bixbyite In2O3 (Ia-3, no. 206), pair made of substitutional fluorine on the oxygen site and substitutional carbon on the oxygen site, charge +1, C1 symmetry, atom: the defect's C, with 1 O and 3 In as neighbours by r²SCAN → on-site force constant (stiffest axis, with all other atoms held) 19.9 eV/Å², on-site force constant (middle axis, with all other atoms held) 14.0 eV/Å², on-site force constant (softest axis, with all other atoms held) 10.3 eV/Å²
2H-S2W, pair made of substitutional nitrogen on the sulfur site and substitutional nitrogen on the sulfur site, 2H polytype, at the measured lattice, charge 0, Cs symmetry, atom: one of the defect's two N, with 3 W as neighbours by r²SCAN → on-site force constant (stiffest axis, with all other atoms held) 18.5 eV/Å², on-site force constant (middle axis, with all other atoms held) 17.7 eV/Å², on-site force constant (softest axis, with all other atoms held) 16.4 eV/Å²
wurtzite GaN (P63mc, no. 186), pair made of the nitrogen self-interstitial and substitutional phosphorus on the nitrogen site, charge 0, Cs symmetry, atom: the defect's N, with 1 P and 3 Ga as neighbours by r²SCAN → on-site force constant (stiffest axis, with all other atoms held) 37.3 eV/Å², on-site force constant (middle axis, with all other atoms held) 26.6 eV/Å², on-site force constant (softest axis, with all other atoms held) 7.82 eV/Å²
4H-CSi, pair made of nitrogen in an interstitial position and a silicon antisite on the carbon site, 4H polytype, charge +1, C1 symmetry, atom: the defect's N, with 3 Si as neighbours by r²SCAN → on-site force constant (stiffest axis, with all other atoms held) 54.5 eV/Å², on-site force constant (middle axis, with all other atoms held) 29.5 eV/Å², on-site force constant (softest axis, with all other atoms held) 6.18 eV/Å²
cubic O3Y2 (Ia-3, no. 206), pair made of substitutional nitrogen on the oxygen site and substitutional germanium on the yttrium site, charge -2, C1 symmetry, atom: the defect's N, with 1 Ge and 3 Y as neighbours by r²SCAN → on-site force constant (stiffest axis, with all other atoms held) 21.8 eV/Å², on-site force constant (middle axis, with all other atoms held) 11.9 eV/Å², on-site force constant (softest axis, with all other atoms held) 9.48 eV/Å²
monoclinic O2Zr (P21/c, no. 14), pair made of an oxygen vacancy and substitutional silicon on the zirconium site, charge 0, at a 3-fold site of O, C1 symmetry, atom: the defect's Si, with 3 O as neighbours by r²SCAN → on-site force constant (stiffest axis, with all other atoms held) 24.9 eV/Å², on-site force constant (middle axis, with all other atoms held) 19.2 eV/Å², on-site force constant (softest axis, with all other atoms held) 15.3 eV/Å²
cubic diamond (C), pair made of a carbon vacancy and substitutional nitrogen, charge +1, C3v symmetry, atom: the defect's N, with 3 C as neighbours by r²SCAN → on-site force constant (stiffest axis, with all other atoms held) 42.6 eV/Å², on-site force constant (middle axis, with all other atoms held) 41.5 eV/Å², on-site force constant (softest axis, with all other atoms held) 24.6 eV/Å²
rutile GeO2 (P42/mnm, no. 136), pair made of hydrogen in an interstitial position and substitutional aluminum on the germanium site, charge 0, C1 symmetry, atom: the defect's H, with 1 O as neighbours by r²SCAN → on-site force constant (stiffest axis, with all other atoms held) 40.2 eV/Å², on-site force constant (middle axis, with all other atoms held) 5.74 eV/Å², on-site force constant (softest axis, with all other atoms held) 2.52 eV/Å², harmonic zero-point energy with H less that with D 95 meV